Simulation summary

* amorphous oxide with a metal composition of In:Ga:Zn = 3:1:2, O atom (bonded to 3 In and 1 Ga at 2.16 to 2.24 Å), defect-free quenched configuration #4: HSE06 on r2SCAN geometries (remark: such values missed their lab check; a learned potential made the glass) ¹⁷O quadrupolar coupling constant C_Q 4.12 MHz
* α-cristobalite SiO2(101) with 4.9 single silanols per nm², C atom (in C4H10AlO4; bonded to 3 H and C; one of 2 alike) of the adsorbed product of the step O-AlMe(OiPr)* + O3 → O-Al(OiPr)(OOOMe)* (earlier: AlMe2(OiPr) monomer binds at O-H and loses Me as CH4), coverage 0.61 per nm²: r2SCAN ΔSCF on r2SCAN+rVV10 geometries (remark: its lab check passed, but had no case like this; the product may have lower forms) C 1s XPS peak position on a binding-energy scale zeroed at the adsorbate-free surface's vacuum level and calibrated with one measured line 290.04 eV
* intermediate in the aqueous oxidation of the Si-C bond of Si(OH)3-CH3 (a cluster model of a low-k organosilicate) by HO2⁻, 3 further explicit waters, etchant at 1 mol/L, multistep oxidation; at this point: adduct: B3LYP-D4/C-PCM Si–C(leaving group) distance 1.885 Å
* a free-standing (011) film of 8 cation layers cut from polar orthorhombic (Pca21) HfO2, polar axis c, 1×2 cell, with 1 × (OH⁻ added on the positive face and H⁺ added on the negative face) per 74 Å² cell: r2SCAN on r2SCAN+rVV10 geometries (remark: not checked against measurements; sensitive to the arrangement of H) vacuum level on the side the polarization points toward minus that on the opposite side -0.51 eV
* a C dangling bond (backed by three Si) near the interface of SiO2 on the polar faces of 4H-SiC, 0.8 Å into the 4H-SiC from interface 2, the C face, (000-1), of 4H-SiC against SiO2, total charge 0, reaction: C• + HF → C-F + H: r2SCAN meta-GGA (remark: one path at one site in one model; not checked against measurements) activation energy of the forward reaction 3.18 eV, back-reaction barrier, E_b,rev 0.60 eV, reaction energy, ΔE 2.58 eV
* Cu (Fm-3m, No. 225), O_i diffusion, at the top of the highest barrier on the 3D diffusion pathway, 4 Cu neighboring O: r2SCAN meta-GGA (remark: rough, from a coarse k-mesh) Ω_rel 13.5 Å^3
* bare molybdenum(110), Mo(CO)6 adsorbed on a full inhibitor layer of pivalic acid (bound by tBuCOOH → C5H9O* + O* + ½ H2; 2.6 per nm²), at a gas pressure of 10 Pa, in a 1.54 nm² simulation cell: transition-state theory on r2SCAN+rVV10 (remark: not checked against measurements; with estimated vibrations) log10(θ) at adsorption-desorption equilibrium for the intact molecule, 250 °C, reactions ignored -9.0
* rupture of the Ge–H bond in GeF3-H on reaction with F⁻ in aqueous medium, with 3 extra explicit water molecules and 1 M etchant, via an associative route: B3LYP-D4/C-PCM (remark: this method missed its lab check; ωB97M-V's barriers for Ge and SiGe are far above those from measured etch rates) free-energy increase ΔG at 25 °C between the two states identified by ωB97M-V as setting the barrier 102.1 kJ/mol
* single Cr atom on unsupported pristine monolayer hexagonal BN at 6% equibiaxial tensile strain, adsorbed state, 72-atom supercell of the sheet: r2SCAN+rVV10 highest occupied eigenvalue aligned to the electrostatic vacuum potential on the atom's side -3.72 eV, LUMO energy relative to the vacuum level on the atom's side -1.83 eV
* gas-phase fragmentation of GaH2(NiPr2) into separated NiPr2⁺ (isomerized) and GaH2⁻ ions by inelastic electron scattering: PBE0-D3(BJ)//ωB97X-D3(BJ) (remark: not checked against measurements) thermochemical threshold E_th(0 K) 7.28 eV
* clean (111) surface of rhodium, C atom (in C2H6N; bonded to 3 H and N; one of 2 alike) of reacted Ta(NMe2)5 (split into C8H24N4Ta (on Rh) and C2H6N (on Rh)), θ = 1.01 nm⁻²: PBEsol ΔSCF on r2SCAN+rVV10 geometries (remark: not checked against measurements; other products may be lower) C 1s photoemission binding-energy shift ΔE_b from the C site bonded to 3 H and N in the gas-phase PDMAT precursor, corrected by adding the surface's pre-adsorption work function -0.16 eV
* rhenium substituting for tungsten next to one hydrogen adatom in free-standing monolayer 2H-WSe2: r2SCAN+rVV10 (remark: the same atoms are lower as another defect; such values missed their lab check) double donor level (1+/2+) above E_v -0.30 eV, double donor level (1+/2+) below E_c 2.00 eV, vacuum-referenced (+2/+1) charge transition level -5.64 eV, donor level (0/1+) above E_v 0.26 eV, donor level (0/1+) below E_c 1.44 eV, vacuum-referenced (+1/0) charge transition level -5.08 eV
* FeSi-type PdAl, orientation-averaged, single crystal, diffuse surface scattering (p = 0): RPBE + a Boltzmann size-effect model (remark: not checked against measurements; its bulk resistivity comes from a calculation that missed its lab check; leaves out conduction by topological surface states) ρ_film (5 nm, 295 K) 30.8 μΩ·cm, ρ_film (10 nm, 295 K) 22.6 μΩ·cm, ρ_film (20 nm, 295 K) 18.2 μΩ·cm, ρ_film (50 nm, 295 K) 15.4 μΩ·cm
* F2/Si(100)-p(2×2), clean surface with buckled dimers, coverage 0.85 per nm², reacted: split into 2 × F (on Si), 1 F-F bond opened: HSE06-D3//r2SCAN+rVV10 (remark: the same calculation in r2SCAN+rVV10 missed its lab check) reaction energy for chemisorption from the gas, with reaction at the surface (negative = exothermic) -9.51 eV
* gas-phase reaction Ta(OMe)5 + H2 → TaH(OMe)4 + MeOH: transition-state theory on CCSD(T)//PBE0-D3(BJ) (remark: not checked against measurements; the saddle lies below the separated products) lg(k′/s⁻¹) at 200 °C and 100 Pa coreactant partial pressure, pseudo-first-order -9.1, lg(k′/s⁻¹) at 300 °C and 100 Pa coreactant partial pressure, pseudo-first-order -6.9, lg(k′/s⁻¹) at 400 °C and 100 Pa coreactant partial pressure, pseudo-first-order -5.4
* complexation equilibrium [Ni(H2O)6]²⁺ + C2H3N4⁻ ⇌ [Ni(C2H4N4)(OH)(H2O)4]⁺ + H2O in water, ligand, in any protonation state: 3-amino-1,2,4-triazole: ωB97M-V/SMD//B3LYP-D4 with 12 explicit outer waters (remark: this method missed its lab check; the method's mean absolute error on like measurements is 1.8 log units) log10 K_assoc at T = 25 °C 7.9, Δ_rG⦵(25 °C) -45.1 kJ/mol
* amorphous InGaZnO4, O atom (bonded to 1 In, 2 Ga and 1 Zn; 3.18 Å from the defect) at an O vacancy (charge 0; the missing O was bonded to 1 In and 3 Zn; nearest metals Zn at 1.7 Å, Zn at 1.9 Å, In at 2.0 Å, Zn at 2.5 Å and Ga at 3.5 Å): HSE06 on r2SCAN geometries (remark: such values missed their lab check; a learned potential made the glass; it may ionize in a larger cell) ¹⁷O quadrupolar coupling constant C_Q 1.66 MHz
* Si0.5Ge0.5(100)-(2×1), with one F on each dimer atom, etch step (*Si)GeF3 + F2(g) → *SiF + GeF4(g) (F2 breaking the last Ge-Si back bond; once the site has reacted with 2 F2), at a site where one Ge atom starts bonded to F at 1.70, F at 1.74, F at 1.75, Si at 2.38 Å, 1.22 nm² cell: r2SCAN+rVV10 (remark: one random arrangement of the alloy) ZPVE correction to the adsorption energy before reaction 0.02 eV, ZPE correction to the reaction energy (separated reactants → separated products) 0.05 eV
* a shorted capacitor of wurtzite Al0.75Sc0.25N (0001) between B-ended TiB2(0001) electrodes, 8 cation planes thick, ordered alloy with zigzag chains of the rarer cation, AlB2-type TiB2 strained to fit the film, abrupt single-domain model: TASK on r2SCAN+rVV10 geometries (remark: the same calculation in r2SCAN+rVV10 missed its lab check; the electrode is strained by up to 6.8%; includes any change in the interface's bonding) n-type SBH difference between polarization states (away from minus toward the electrode) -1.44 eV
* a-Si3N4 surface bearing 4.3 NH2 groups and 4.3 NH groups per nm², reaction [C5H7O2]* + MoCp2H2 → H* + [C5H7O2]MoH(C5H5)2 (MoCp2H2 = bis(cyclopentadienyl)dihydridomolybdenum) at a full inhibitor layer of acetylacetone (enol) (bound by Hacac + NH2* → C5H7O2* + NH3; 3.4 per nm²), less one molecule per cell,, lateral cell area: 1.16 nm²: optB88-vdW//r2SCAN+rVV10 (remark: not checked against measurements; a higher saddle may lie on the way; a spectator ligand has slipped on or left its metal; an unconfirmed saddle; its edge-sharing tetrahedra may be unusually reactive; one patch of a glass that a learned potential made; the slab has a lower form) E_TS − E(separated reactants) 3.60 eV, activation energy E_a referenced to the adsorbed state 4.53 eV
* Σ5 (210)[001] symmetrical tilt grain boundary of CsCl-type RuAl with interstitial fluorine, 0.84 solute atoms/nm²: r2SCAN + Landauer transport (remark: this method missed its lab check on pure metals' clean boundaries; may not be converged; the boundary changed form in its last relaxation) increase in resistance-area product over the clean boundary 0.060 fΩ m², areal resistance 1.87 fΩ m², mean electron reflectivity 71.4 %, Landauer conductance per unit area 0.3821 ×10¹⁵ S/m²
* wurtzite GaN (P63mc, No. 186), Al_Ga–H_i center, charge state +1: r2SCAN meta-GGA atoms-in-molecules (AIM) charge of one nitrogen atom 1.0 Å from the defect's center -1.59 e, mean Bader charge on 2 N atoms at 2.3 Å from the defect centre -1.81 e, mean Bader charge on 2 Ga atoms at 2.6 Å from the defect centre 1.62 e, atoms-in-molecules (AIM) charge of one nitrogen atom 2.7 Å from the defect's center -1.81 e, atoms-in-molecules (AIM) charge of one nitrogen atom 2.8 Å from the defect's center -1.60 e, atoms-in-molecules (AIM) charge of one gallium atom 2.8 Å from the defect's center 1.55 e
* Sc-doped wurtzite AlN with Sc on 25% of cation sites, (0001) film, biaxial strain ε = +1%, one quasi-random cation arrangement in an Al36Sc12N48 cell: DFT (PBEsol) (remark: the same calculation in r2SCAN+rVV10 missed its lab check) kt2 (electromechanical coupling) 23.7 %
* TS2 of the aqueous SiF3-OSi(OH)3 + F⁻ reaction (Si–O cleavage, cluster model of SiO2), 3 further explicit waters, etchant at 1 mol/L, associative path; at this point: Si-O forms: ωB97M-V/SMD//B3LYP-D4 Wiberg bond order (WBO) of the silicon–oxygen bond to the leaving group 0.65, IAO charge on the central Si atom 2.03 e, IAO charge on the leaving O -1.03 e, Wiberg bond index (WBI) for the incipient Si–O bond 0.07